Simulation summary

| Crystal | Symmetry | Case | Method | Energy relative to the unstrained structure [meV atom⁻¹] | Direction-averaged in-plane stress σ_ip (positive for tension) [GPa] |
|---|---|---|---|---|---|
| ordered Ge0.5Si0.5O2 | Pc | +3% biaxial strain in (001), no Poisson relaxation | DFT (LDA) | 3.376 | 1.575 |
| CrMoN2 | Pmm2 | biaxially strained by +2% in the (001) plane | PET-OMat-S (machine-learned potential) | 15.23 | 12.77 |